Simulation summary

Calculations on erbium orthoniobate (space group I-4m2, #119) (biaxial ε∥ = +2%, (001) plane) with PBEsol (remark: doubtful: the average over energy may be far from the value at the Fermi level itself, and can even change the other way) yield an average DOS within approximately ±0.2 eV of the Fermi level of 1.060 states/eV per atom.
With PBE, we obtain for ZrW3TiC5 (space group R3m) (-2.4% biaxial strain in the (0001) plane) an average DOS within approximately ±0.2 eV of the Fermi level of 0.399 states/eV per atom.
With PBEsol, we obtain for CeAg2Ga2 (space group I4/mmm) (on the lattice of CeIr2Ga2) (remark: doubtful) an average DOS within approximately ±0.2 eV of the Fermi level of 1.228 states/eV per atom and an electron spin polarization in an energy window around EF of 37.04 %.
With PBE+D3(BJ), we obtain for SnTe2 (space group P-3m1) (on the lattice of PtTe2) an average DOS within approximately ±0.2 eV of the Fermi level of 0.400 states/eV per atom and an average vF of 11.59 10⁵ m/s.
With PBE, we obtain for a sheet of Pd5AlI2 (+1.5% uniaxial strain in its plane, at right angles to a shortest lattice vector, other dimensions held) an average DOS within approximately ±0.2 eV of the Fermi level of 0.332 states/eV per atom.
Calculations on PtAu (space group R-3m, #166) with LDA yield an average DOS within approximately ±0.2 eV of the Fermi level of 0.590 states/eV per atom and an average vF of 6.466 10⁵ m/s.
With PBE, we obtain for CuIrAl (space group Pmmm, #47) an average DOS within approximately ±0.2 eV of the Fermi level of 0.360 states/eV per atom, an average vF of 7.968 10⁵ m/s, a VRH shear modulus G of 58.09 GPa, a Young's modulus E in the Hill approximation of 153.7 GPa, a Poisson's ratio (Voigt–Reuss–Hill average) of 0.323 and a polycrystalline longitudinal elastic wave velocity vl of 4.856 km s⁻¹.
With PBEsol, we obtain for HfNbO4 (space group P-4m2, #115) (uniaxial strain ε = -4.5% along [100]) an average DOS within approximately ±0.2 eV of the Fermi level of 0.679 states/eV per atom, a strain-induced change in total energy of 20.41 meV/atom and a longitudinal stress in uniaxial tension (+) or compression (−) of -12.56 GPa.
Calculations on ZrAlB4 (space group Pmmm, #47) ((001) in-plane biaxial strain of +2%, no out-of-plane cell relaxation) with PBEsol yield an average DOS within approximately ±0.2 eV of the Fermi level of 0.172 states/eV per atom, a strain-induced change in total energy of 11.71 meV/atom and a direction-averaged in-plane stress σip (positive for tension) of 9.920 GPa.
Calculations on SrCd2S3 (space group Cmmm, #65) with PBEsol yield an average DOS within approximately ±0.2 eV of the Fermi level of 0.152 states/eV per atom.
Calculations on β-tungsten diphosphide with PBEsol yield an average DOS within approximately ±0.2 eV of the Fermi level of 0.181 states/eV per atom.
Calculations on ZrWN2 (space group R-3m, #166) (10 GPa) with rSCAN yield an average DOS within approximately ±0.2 eV of the Fermi level of 0.430 states/eV per atom and an average vF of 6.335 10⁵ m/s.
Calculations on ScVSiGe (space group Pmc21, #26) with rVV10 yield an average DOS within approximately ±0.2 eV of the Fermi level of 0.403 states/eV per atom.
Calculations on CrMoC2 (space group R-3m) (+2% biaxial strain in the (0001) plane) with LDA yield an average DOS within approximately ±0.2 eV of the Fermi level of 0.625 states/eV per atom, an average vF of 3.379 10⁵ m/s, an electron spin polarization in an energy window around EF of 24.32 % and a max. atomic spin moment ms of 1.552 μ_B.
Calculations on B2 CoFe (space group Pm-3m, #221) (biaxial ε∥ = -1%, (001) plane) with r²SCAN+rVV10 yield an average DOS within approximately ±0.2 eV of the Fermi level of 0.345 states/eV per atom, an average vF of 6.739 10⁵ m/s, an electron spin polarization in an energy window around EF of -22.56 % and a max. atomic spin moment ms of 3.025 μ_B. Experimentally, unstrained CoFe (Pm-3m) has an ordered moment of 2.9 μB (for Fe, ordered alloy, neutron diffraction and magnetometer).
With revTPSS, we obtain for MoAl3 (space group P4/mmm, #123) (using the CoAl3 cell parameters) an average DOS within approximately ±0.2 eV of the Fermi level of 0.510 states/eV per atom and an average vF of 5.429 10⁵ m/s.
Calculations on In2CuSn (space group P4/mmm, #123) with r²SCAN yield an average DOS within approximately ±0.2 eV of the Fermi level of 0.405 states/eV per atom and an average vF of 8.476 10⁵ m/s.
With PBEsol, we obtain for Pb2GeSn (space group P-4m2, #115) an average DOS within approximately ±0.2 eV of the Fermi level of 0.206 states/eV per atom and an average vF of 6.595 10⁵ m/s.
Calculations on ditantalum silicide (space group I4/mcm, #140) with PBEsol yield an average DOS within approximately ±0.2 eV of the Fermi level of 0.558 states/eV per atom.
Calculations on RbCuAlN2 (space group P-4m2) (+1.5% biaxial strain in the (001) plane, other dimensions held) with PBEsol yield an average DOS within approximately ±0.2 eV of the Fermi level of 0.607 states/eV per atom, a strain-induced change in total energy of 3.162 meV/atom and a direction-averaged in-plane stress σip (positive for tension) of 1.379 GPa.
Calculations on BaSc2SnO6 (space group P4/mmm) (on the lattice of BaAl2SnO6) with PBEsol yield an average DOS within approximately ±0.2 eV of the Fermi level of 0.308 states/eV per atom.
With LDA, we obtain for α-elemental tin (3 GPa) an average DOS within approximately ±0.2 eV of the Fermi level of 0.041 states/eV per atom.
Calculations on TaWO4 (space group Cmmm, #65) with revPBE yield an average DOS within approximately ±0.2 eV of the Fermi level of 0.510 states/eV per atom.
With WC, we obtain for Mn2NiZnAl4 (space group Pmmm) an average DOS within approximately ±0.2 eV of the Fermi level of 0.429 states/eV per atom, an electron spin polarization in an energy window around EF of -1.89 % and a max. atomic spin moment ms of 2.406 μ_B.